Calculated properties

Within DFT-r2SCAN, the (511) facet of Ca$_3$Au$_3$In in Pnma is found to have a surface formation energy of 0.8 J m-2.

Within DFT-r2SCAN, Pa3Pd7P4 in C2/m is found to have a mass density of 10.97 g/cm³, a ΔE vs. competing phases of 10 meV atom⁻¹, a cohesive energy (E$_{coh}$) of 5.27 eV atom⁻¹ and a density of states at the Fermi energy of 0.78 per eV per atom.

Within DFT-r2SCAN, CrFeAs$_4$ in P2/m is found to have a mass density of 6.86 g/cm³, a ΔE vs. competing phases of 28 meV atom⁻¹, a cohesive energy (E$_{coh}$) of 3.45 eV atom⁻¹ and a density of states at the Fermi energy of 0.36 per eV per atom.

The (100) facet of Mg$_3$NiO$_4$ in Pm$\bar{3}$m was studied in HSE06, as a correction to r2SCAN+U (remark: from the mean of two faces 0.4 eV apart), where its EA (HSE06) equals 0.73 eV and its ionization potential from the HSE06 hybrid functional equals 5.81 eV.

The (001) facet of NaLaCuTe$_4$ in P4/nmm was studied in r2SCAN+rVV10, where its surface formation energy equals 0.3 J m-2.

Within r2SCAN+rVV10, the (110) facet of chalcopyrite AGSe is found to have a semilocal ionization energy of 5.64 eV and an E$_{vac}$ − E$_{CBM}$ (semilocal DFT) of 4.71 eV.

Tl$_3$ScSe$_3$ in P2$_1$/m was studied in DFT-r2SCAN, where its mass density equals 7.04 g/cm³, its ΔE vs. competing phases equals -2 meV atom⁻¹ and its cohesive energy (E$_{coh}$) equals 3.58 eV atom⁻¹.

The (110) surface of B20 NiSi in P213 (no spin) was studied in DFT-PBEsol, where its work function φ equals 4.8 eV. Measurements on NiSi (Pnma) find a work function of 4.84 eV.

The (110) facet of Ru$_5$Ir$_4$ in I4/mmm was studied in DFT-r2SCAN, where its surface formation energy equals 3.2 J m-2.

The (105) facet of Cu$_3$TaTe$_4$ (copper tantalum telluride) in I$\bar{4}$2m was studied in r2SCAN+rVV10, where its surface formation energy equals 0.3 J m-2.

The (100) facet of SrGaSbO$_5$ in C2/c was studied in DFT-r2SCAN, where its surface formation energy equals 1.1 J m-2.

Within DFT-r2SCAN, DyZnPO in R$\bar{3}$m is found to have a formation energy of -2.1 eV atom⁻¹.